Simulation summary

At the r²SCAN level, an O atom (bonded to 2 Ga; to 3 Ga without the defect; 2.43 Å from the defect) at an O vacancy (charge 0; the missing O was bonded to 3 Ga; nearest metals Ga at 1.5 Å, Ga at 1.5 Å, Ga at 2.4 Å, Ga at 2.9 Å and Ga at 3.3 Å) in amorphous Ga-Zn-O with Ga:Zn = 5:1 (remark: such values missed their lab check; a learned potential made the glass; the sign means little, as η is near 1) shows a ¹⁷O NMR quadrupolar coupling parameter C_Q of -4.94 MHz and an EFG asymmetry parameter η of 1.
At the r2SCAN on r2SCAN+rVV10 geometries level, a Ti atom (in C11H18OTi; bonded to O and 5 C, and to 2 O of the surface) of the adsorbed product of the step O-H* + O-Ti(C5Me5)(OMe)2* → (O)2Ti(C5Me5)(OMe)* + MeOH (earlier: Ti(C5Me5)(OMe)3 binds at O-H and loses OMe as MeOH) on hydroxylated anatase TiO2(001), with 4.7 terminal OH per nm² (coverage 0.78 per nm²) (remark: the real surface's full reconstruction is left out; the product may have lower forms) shows a Bader charge on Ti in the ground state of 2.08 e, a Bader charge of Ti with the core hole (hole charge included) of 1.82 e and an increase in the adsorbate's Bader electron population with the core hole (an overestimate of the charge transfer) of 0.41.